When the gas-phase reaction Ru(dmbd)(CO)2 + Si(NH2)4 → RuH(NHSi(NH2)3)(dmbd)(CO)2 (second reactant: a molecular model of an amino group; surface modeled: silicon nitride; dmbd: 2,3-dimethylbutadiene) is calculated with PW6B95-D3(BJ)//ωB97X-D3(BJ) (remark: not checked against measurements; the new group bends back onto the metal, which a surface may not allow), the 298 K reaction enthalpy is -28.2 kJ/mol.
We ran PBE0-D3(BJ)//ωB97X-D3(BJ) on the reaction of In(CH3)2I with HI to form In(CH3)I2 and CH4 in the gas phase and found that its 298 K reaction enthalpy is -161.0 kJ/mol.
We ran PW6B95-D3(BJ)//ωB97X-D3(BJ) on the vapor-phase ligand redistribution InCl3 + Al(N(CH3)2)3 → In(N(CH3)2)Cl2 + Al(N(CH3)2)2Cl (remark: not checked against measurements) and found that its 298 K reaction enthalpy is 7.8 kJ/mol.
When the exchange reaction ZnCl2(g) + SiH(CH3)3(g) → ZnHCl(g) + SiCl(CH3)3(g) is calculated with ωB97M-V//ωB97X-D3(BJ) (remark: not checked against measurements), the 298 K reaction enthalpy is -7.6 kJ/mol, the reaction Gibbs energy ΔrG at 100 °C and 1 bar is -8.4 kJ/mol, the reaction Gibbs energy ΔrG at 200 °C and 1 bar is -9.0 kJ/mol, the reaction Gibbs energy ΔrG at 300 °C and 1 bar is -9.8 kJ/mol and the reaction Gibbs energy ΔrG at 400 °C and 1 bar is -10.7 kJ/mol.
When the exchange reaction WH2Cl3(g) + BH3(g) → WH3Cl2(g) + BH2Cl(g) is calculated with ωB97M-V//ωB97X-D3(BJ) (remark: not checked against measurements; a structure keeps a stray imaginary mode; strong spin-orbit coupling is left out), the 298 K reaction enthalpy is 2.8 kJ/mol, the reaction Gibbs energy ΔrG at 100 °C and 1 bar is 0.7 kJ/mol, the reaction Gibbs energy ΔrG at 200 °C and 1 bar is -0.4 kJ/mol, the reaction Gibbs energy ΔrG at 300 °C and 1 bar is -1.6 kJ/mol and the reaction Gibbs energy ΔrG at 400 °C and 1 bar is -2.8 kJ/mol.
When the reaction of TaCl4I with HI to form TaCl3I2 and HCl in the gas phase is calculated with PBE0-D3(BJ)//ωB97X-D3(BJ) (remark: the same calculation in ωB97M-V missed its lab check on transition metals' reaction enthalpies), the 298 K reaction enthalpy is 9.5 kJ/mol.
We ran CCSD(T)//ωB97X-D3(BJ) on the gas-phase reaction Ni(CH2CHCH2)Cp + BCl3 → NiCpCl + BCl2CH2CHCH2 (remark: not checked against measurements; a large T1 diagnostic) and found that its 298 K reaction enthalpy is 41.1 kJ/mol.
We ran PW6B95-D3(BJ)//ωB97X-D3(BJ) on the exchange reaction CuI(g) + TiCl4(g) → CuCl(g) + TiCl3I(g) (remark: not checked against measurements) and found that its 298 K reaction enthalpy is 53.0 kJ/mol.
When the gas-phase ligand exchange MoO2(acac)2 + BCl3 → MoO2(acac)Cl + BCl2OC(CH3)(CHC(CH3)(O)) (acac: acetylacetonate) is calculated with PBE0-D3(BJ)//ωB97X-D3(BJ) (remark: not checked against measurements), the 298 K reaction enthalpy is -87.2 kJ/mol.
When the exchange reaction WH2(O)Cl2(g) + BH3(g) → WH3(O)Cl(g) + BH2Cl(g) is calculated with ωB97M-V//ωB97X-D3(BJ) (remark: not checked against measurements), the 298 K reaction enthalpy is -1.4 kJ/mol, the reaction Gibbs energy ΔrG at 100 °C and 1 bar is -7.5 kJ/mol, the reaction Gibbs energy ΔrG at 200 °C and 1 bar is -9.0 kJ/mol, the reaction Gibbs energy ΔrG at 300 °C and 1 bar is -10.6 kJ/mol and the reaction Gibbs energy ΔrG at 400 °C and 1 bar is -12.1 kJ/mol.
We ran CCSD(T)//ωB97X-D3(BJ) on the exchange reaction ScBr3(g) + Ga(CH3)3(g) → Sc(CH3)Br2(g) + Ga(CH3)2Br(g) (remark: not checked against measurements) and found that its 298 K reaction enthalpy is 63.3 kJ/mol.
When the exchange reaction RhH2F4(g) + SiH4(g) → RhH3F3(g) + SiH3F(g) is calculated with PW6B95-D3(BJ)//ωB97X-D3(BJ) (remark: not checked against measurements; a species has a lower, rearranged form; a species is a high-lying quartet, not what would really form), the 298 K reaction enthalpy is -250.1 kJ/mol.
When the exchange reaction ZrHCl3(g) + BH3(g) → ZrH2Cl2(g) + BH2Cl(g) is calculated with r²SCAN-D4//ωB97X-D3(BJ) (remark: not checked against measurements), the 298 K reaction enthalpy is 115.7 kJ/mol.
When the exchange reaction GeH4(g) + SiCl4(g) → GeH3Cl(g) + SiHCl3(g) is calculated with PBE0-D3(BJ)//ωB97X-D3(BJ) (remark: not checked against measurements), the 298 K reaction enthalpy is 21.0 kJ/mol.
When the gas-phase protolysis ScCp2Cl + N2H4 → Sc(NH2NH)Cp2 + HCl is calculated with r²SCAN-D4//ωB97X-D3(BJ) (remark: the same calculation in ωB97M-V missed its lab check on transition metals' reaction enthalpies), the 298 K reaction enthalpy is 78.3 kJ/mol.
We ran CCSD(T)//ωB97X-D3(BJ) on the vapor-phase conversion of MoF6 and GeH3 into MoF5 and GeH3F by an abstraction mechanism (remark: the same calculation in ωB97M-V missed its lab check on transition metals' reaction enthalpies) and found that its 298 K reaction enthalpy is -176.8 kJ/mol.
When the gas-phase protolysis Ru(acac)2(CO)2 + CH3CH(CH3)OH → Ru(CH3CH(CH3)O)(acac)(CO)2 + Hacac (Hacac: acetylacetone (enol), acac: acetylacetonate) is calculated with PBE0-D3(BJ)//ωB97X-D3(BJ) (remark: the same calculation in ωB97M-V missed its lab check on transition metals' reaction enthalpies), the 298 K reaction enthalpy is 124.8 kJ/mol.
When the reaction of Nb(CH3O)2Cl3 with CH3OH to form Nb(CH3O)3Cl2 and HCl in the gas phase is calculated with ωB97M-V//ωB97X-D3(BJ) (remark: this method missed its lab check on transition metals' reaction enthalpies), the 298 K reaction enthalpy is -11.4 kJ/mol, the reaction Gibbs energy ΔrG at 100 °C and 1 bar is -5.8 kJ/mol, the reaction Gibbs energy ΔrG at 200 °C and 1 bar is -4.0 kJ/mol, the reaction Gibbs energy ΔrG at 300 °C and 1 bar is -2.3 kJ/mol and the reaction Gibbs energy ΔrG at 400 °C and 1 bar is -0.7 kJ/mol.
When the reaction of AlFI2 with HI to form AlI3 and HF in the gas phase is calculated with PBE0-D3(BJ)//ωB97X-D3(BJ), the 298 K reaction enthalpy is 23.1 kJ/mol.
We ran PW6B95-D3(BJ)//ωB97X-D3(BJ) on the gas-phase ligand exchange Mo((CH3)3CN)2(N(CH3)2)2 + AlH3 → MoH((CH3)3CN)2(N(CH3)2) + AlH2(N(CH3)2) (remark: not checked against measurements) and found that its 298 K reaction enthalpy is -43.4 kJ/mol.
When the gas-phase reaction CH2CCHCHCHCCH → CH2CCHCCCCH + H2 is calculated with optB88-vdW//PBE0-D3(BJ) (remark: not checked against measurements), the ΔH_298K of reaction is 159.8 kJ/mol.
We ran PW6B95-D3(BJ)//ωB97X-D3(BJ) on the exchange reaction SiH2I2(g) + Ga(CH3)3(g) → SiHI2CH3(g) + GaH(CH3)2(g) (remark: not checked against measurements) and found that its 298 K reaction enthalpy is -23.4 kJ/mol.
When the vapor-phase protonolysis of Al(CH3CH(CH3)O)(CH3)2 with PH3, yielding Al(CH3)2(PH2) + CH3CH(CH3)OH is calculated with ωB97M-V//ωB97X-D3(BJ), the 298 K reaction enthalpy is 100.1 kJ/mol, the reaction Gibbs energy ΔrG at 100 °C and 1 bar is 90.2 kJ/mol, the reaction Gibbs energy ΔrG at 200 °C and 1 bar is 86.5 kJ/mol, the reaction Gibbs energy ΔrG at 300 °C and 1 bar is 82.7 kJ/mol and the reaction Gibbs energy ΔrG at 400 °C and 1 bar is 78.7 kJ/mol.
We ran ωB97M-V//ωB97X-D3(BJ) on the gas-phase ligand exchange SiH2ClCH3 + AlH3 → SiH3Cl + AlH2(CH3) (remark: not checked against measurements) and found that its 298 K reaction enthalpy is 8.0 kJ/mol, its reaction Gibbs energy ΔrG at 100 °C and 1 bar is 2.3 kJ/mol, its reaction Gibbs energy ΔrG at 200 °C and 1 bar is 1.1 kJ/mol, its reaction Gibbs energy ΔrG at 300 °C and 1 bar is 0.0 kJ/mol and its reaction Gibbs energy ΔrG at 400 °C and 1 bar is -1.0 kJ/mol.
We ran PBE0-D3(BJ)//ωB97X-D3(BJ) on the gas-phase ligand exchange Co(acac)2 + SiCl4 → Co(acac)Cl + SiCl3OC(CH3)(CHC(CH3)(O)) (acac: acetylacetonate) (remark: not checked against measurements) and found that its 298 K reaction enthalpy is 57.5 kJ/mol.
When the gas-phase ligand exchange WCl5 + Ga(CH3)3 → W(CH3)Cl4 + Ga(CH3)2Cl is calculated with ωB97M-V//ωB97X-D3(BJ) (remark: not checked against measurements; strong spin-orbit coupling is left out), the 298 K reaction enthalpy is -62.1 kJ/mol, the reaction Gibbs energy ΔrG at 100 °C and 1 bar is -65.7 kJ/mol, the reaction Gibbs energy ΔrG at 200 °C and 1 bar is -67.3 kJ/mol, the reaction Gibbs energy ΔrG at 300 °C and 1 bar is -69.0 kJ/mol and the reaction Gibbs energy ΔrG at 400 °C and 1 bar is -70.7 kJ/mol.
When the oxidative addition reaction [Ru(tmm)(CO)2] + SiHCl3 → [RuH(SiCl3)(tmm)(CO)2] in the gas phase (tmm: trimethylenemethane) is calculated with PBE0-D3(BJ)//ωB97X-D3(BJ) (remark: the same calculation in ωB97M-V missed its lab check on transition metals' reaction enthalpies; a species has a lower, rearranged form; the bond is only partly broken in the product), the 298 K reaction enthalpy is -132.6 kJ/mol.
When the exchange reaction RuF5(g) + AlI3(g) → RuF4I(g) + AlFI2(g) is calculated with PBE0-D3(BJ)//ωB97X-D3(BJ) (remark: not checked against measurements), the 298 K reaction enthalpy is -142.8 kJ/mol.
We ran ωB97M-V//ωB97X-D3(BJ) on the exchange reaction Hf(CH3)3Cl(g) + Al(CH3)3(g) → Hf(CH3)4(g) + Al(CH3)2Cl(g) (remark: not checked against measurements) and found that its 298 K reaction enthalpy is 42.4 kJ/mol, its reaction Gibbs energy ΔrG at 100 °C and 1 bar is 43.3 kJ/mol, its reaction Gibbs energy ΔrG at 200 °C and 1 bar is 43.2 kJ/mol, its reaction Gibbs energy ΔrG at 300 °C and 1 bar is 43.0 kJ/mol and its reaction Gibbs energy ΔrG at 400 °C and 1 bar is 42.7 kJ/mol.
We ran CCSD(T)//ωB97X-D3(BJ) on the gas-phase ligand exchange NbH3F2 + BH3 → NbH4F + BH2F (remark: not checked against measurements) and found that its 298 K reaction enthalpy is 84.8 kJ/mol.
We ran ωB97M-V//ωB97X-D3(BJ) on the oxidative addition NiCl2(g) + CH3CH2I(g) → Ni(C2H5)Cl2I(g) (remark: this method missed its lab check on transition metals' reaction enthalpies; spin-contaminated; a ground state's spin is unsure; a species has a lower, rearranged form) and found that its 298 K reaction enthalpy is 92.0 kJ/mol, its reaction Gibbs energy ΔrG at 100 °C and 1 bar is 141.4 kJ/mol, its reaction Gibbs energy ΔrG at 200 °C and 1 bar is 154.9 kJ/mol, its reaction Gibbs energy ΔrG at 300 °C and 1 bar is 168.2 kJ/mol and its reaction Gibbs energy ΔrG at 400 °C and 1 bar is 181.4 kJ/mol.
We ran ωB97M-V//ωB97X-D3(BJ) on the reaction of NiCl2 with PH3 to form Ni(PH2)Cl and HCl in the gas phase (remark: this method missed its lab check on transition metals' reaction enthalpies) and found that its 298 K reaction enthalpy is 91.8 kJ/mol, its reaction Gibbs energy ΔrG at 100 °C and 1 bar is 84.2 kJ/mol, its reaction Gibbs energy ΔrG at 200 °C and 1 bar is 81.9 kJ/mol, its reaction Gibbs energy ΔrG at 300 °C and 1 bar is 79.4 kJ/mol and its reaction Gibbs energy ΔrG at 400 °C and 1 bar is 76.8 kJ/mol.